Calculated properties

| formula | space group | system | theory | result |
|---|---|---|---|---|
| Ca2La2Ru | #10 | Ni_{Ru} center, 1 in 6 | r2SCAN meta-GGA | substitutional energy 0.23 eV |
| CrCoTe2Br2 | P-1 | - | rVV10 | calculated band gap Eg 0.18 eV |